{"formula": "diamond cubic silicon", "case": "Si self-interstitial, net spin 0 μB at charge 0 and 1 μB at charge -1", "xc": "HSE06 + one-dimensional multiphonon theory", "remark": "such values missed their lab check badly, and real capture can be far faster", "electron capture cross section by direct multiphonon emission at room temperature for the defect in charge state 0 [cm²]": 1e-14, "electron capture cross section by direct multiphonon emission at 150 K for the defect in charge state 0 [cm²]": 1.8e-14, "electron capture cross section by direct multiphonon emission at 450 K for the defect in charge state 0 [cm²]": 7.1e-15, "nonradiative electron capture coefficient at room temperature, direct multiphonon emission, for a center initially in charge state 0 [cm³/s]": 2.1e-07, "E_σ for electron capture near 300 K, initial charge state q = 0 [eV]": -0.02}